Computed values

1. hydroxyl-covered (0001) face of alpha-Al₂O₃ with 15.3 bridged OH groups/nm², band of the O-H stretch of hydrogen-bonded OH bonded to two Al (the higher in wavenumber of 2 such; one mode per cell) at the reacting site before the step O-SiMe3* + AlMe3 → O-AlMe2* + SiMe4 (earlier: SiMe3(NMe2) binds at O-H and loses NMe2 as HNMe2), cell covering 1.4 square nanometres: rev-vdW-DF2 average length of the stretching bonds 0.967 Å
2. alpha-cristobalite SiO₂ (101) surface carrying 4.9 × 10¹⁴ single silanols/cm², band of the Si-O stretch of O bonded to Hf and Si (mixed with the Hf-O stretch of O bonded to Hf and Si; one mode per cell) at the reacting site after the step O-H* + Hf(MeCp)2Me(OMe) → O-Hf(MeCp)Me(OMe)* + MeCpH, cell covering 1.6 square nanometres: DFT-PBEsol (remark: the product may have lower forms) average length of the stretching bonds 1.610 Å
3. β-Si₃N₄(0001) with NH₂ and NH coverages of 6.0 and 6.0 nm⁻², band of the Hf-N stretch of NH2 bonded to Hf (mixed with the motion of the slab's own bonds; the higher in wavenumber of 2 such; one mode per cell) at the reacting site before the step N-HfCl(NH2)2* + NH3 → N-Hf(NH2)3* + HCl (earlier: HfCl4 binds at N-H and loses Cl as HCl, then NH3 replaces the grafted group's Cl with NH2, releasing HCl (twice)), cell covering 1.5 square nanometres: DFT-PBEsol average length of the stretching bonds 2.077 Å
4. (2×1) reconstruction of clean Si(001), band of the Si-H stretch of SiH2 bonded to Cl and Ge (2 modes per cell) at the reacting site after the step SiH3Cl(g) → SiH2Cl* + H* (at the two atoms of one dimer (bare Si and bare Ge)), cell covering 2.4 square nanometres: DFT-PBEsol (remark: the product may have lower forms) average length of the stretching bonds 1.496 Å
5. aminated m-HfO₂(001) carrying 3.8 μ2-NH₂ and 3.8 μ2-OH per nm², band of the O-H stretch of hydrogen-bonded OH bonded to two Hf (3 modes per cell) at the reacting site before the step N-H* + MoO2Cl2 → N-MoO2Cl* + HCl, cell covering 1.1 square nanometres: r2SCAN+rVV10 average length of the stretching bonds 0.997 Å, Cartesian interatomic force constant along the bond 33.4 eV/Å², dHB(H···O) 1.71 Å